Computed values

SrMg₂Al₂ in I4/mmm, No. 139 by PBEsol -> density 2.540 g/cm³, mean distance to the nearest neighbour 2.935 Å, lattice constant a 4.433 Å, lattice constant c 12.66 Å, mean distance from the Al site to its 4 nearest neighbours 2.805 Å
Fr2Ag3I2Br3 in C2/m by HSE06 -> volume 39.1 Å³/atom
NbAl₃ in P4/mmm, No. 123 by PBEsol+DMFT -> calculated band gap 0.00 eV [experimental value: NbAl3 (phase not stated): band gap 0 eV (metallic, no gap)]
Cd₃Zn₂Te₅ in I4̄m2, No. 119 by PBEsol -> formation energy -0.38 eV/atom
La₃CoAl₃Si₂ in P6̄2m, No. 189 by LDA -> volume 20.4 Å³/atom
B₄PBiSb₂ in R3m, No. 160 by N12 -> shear modulus (Hill average) 88.70 GPa, Young's modulus (Hill average) 208.7 GPa, elastic constant C11 230.8 GPa, elastic constant C12 49.33 GPa, elastic constant C13 35.73 GPa
CdBe₄Te₅ in I4̄m2, No. 119 by PBEsol (remark: doubtful) -> mean lattice thermal conductivity at 300 K 11.56 W/(m K), lattice thermal conductivity across the c axis at 300 K 14.63 W/(m K), mean lattice thermal conductivity at 300 K with a single isotope of each element 12.67 W/(m K)
Ba₂Ag₂S₃O in Fmmm, No. 69 by r²SCAN -> density 5.192 g/cm³, mean distance to the nearest neighbour 2.541 Å, lattice constant a 8.326 Å, lattice constant b 9.499 Å, lattice constant c 9.746 Å, mean distance from O to its 2 nearest neighbours 2.189 Å